Computed values

monoclinic Ba6PtAs2 (space group C2/m, No. 12) by r²SCAN+rVV10 → E_exfol 32.3 meV/Å^2, E_exfol/atom 205 meV/atom, density of states D(E_F) of the free-standing layer 0.50 per eV per atom, work function W of the 2D sheet 2.74 eV, monolayer total magnetic moment 0.42 μB per formula unit
orthorhombic Al(SH)S (space group Cmc2_1, No. 36) by r²SCAN+rVV10 → E_exfol 13.0 meV/Å^2, E_exfol/atom 27 meV/atom, exfoliation energy from a more stable stacking 18.7 meV/Å^2, ionisation energy of the monolayer 5.64 eV, single-layer electron affinity 3.25 eV
monoclinic Pt2TiS6 (space group C2/m, No. 12) by r²SCAN+rVV10 → E_exfol 19.6 meV/Å^2, E_exfol/atom 67 meV/atom, exfoliation energy from a more stable stacking 20.7 meV/Å^2
InSiS3 (space group P-31m) by r²SCAN+rVV10 → E_exfol 15.6 meV/Å^2, E_exfol/atom 52 meV/atom, exfoliation energy from a more stable stacking 16.6 meV/Å^2, ionisation energy of the monolayer 6.61 eV
Sr3Bi2Se6 (space group R-3m) by r²SCAN+rVV10 → E_exfol 18.3 meV/Å^2, E_exfol/atom 27 meV/atom, ionisation energy of the monolayer 6.53 eV
rhombohedral beryllium telluride (BeTe) (space group R-3m, No. 166) by r²SCAN+rVV10 → E_exfol 10.3 meV/Å^2, E_exfol/atom 35 meV/atom, exfoliation energy from a more stable stacking 15.9 meV/Å^2
orthorhombic Pa(PO4)F2 (space group Pmmn, No. 59) by r²SCAN+rVV10 → E_exfol 11.5 meV/Å^2, E_exfol/atom 28 meV/atom, ionisation energy of the monolayer 9.06 eV
HfSnS4 (space group P2/m) by r²SCAN+rVV10 → E_exfol 16.7 meV/Å^2, E_exfol/atom 64 meV/atom, ionisation energy of the monolayer 6.92 eV
hexagonal chromium ditelluride (CrTe2) (space group P6_3mc, No. 186) by r²SCAN+rVV10 → E_exfol 25.4 meV/Å^2, E_exfol/atom 106 meV/atom, exfoliation energy without layer relaxation 31.1 meV/Å^2, density of states D(E_F) of the free-standing layer 0.39 per eV per atom, work function W of the 2D sheet 5.53 eV
rhombohedral PdGe2Te4 (space group R-3m, No. 166) by r²SCAN+rVV10 → E_exfol 21.3 meV/Å^2, E_exfol/atom 43 meV/atom, density of states D(E_F) of the free-standing layer 0.49 per eV per atom, work function W of the 2D sheet 4.53 eV, geometric thickness of one layer (without vdW radii) 9.88 Å
hexagonal vanadium(IV) sulfide (VS2) (space group P6_3mc, No. 186) by r²SCAN+rVV10 → E_exfol 21.7 meV/Å^2, E_exfol/atom 63 meV/atom, ionisation energy of the monolayer 6.30 eV, single-layer electron affinity 5.82 eV
rhombohedral Sr2NiZn (space group R3m, No. 160) by r²SCAN+rVV10 → E_exfol 45.2 meV/Å^2, E_exfol/atom 176 meV/atom, density of states D(E_F) of the free-standing layer 0.69 per eV per atom, work function W of the 2D sheet 2.90 eV, geometric thickness of one layer (without vdW radii) 3.95 Å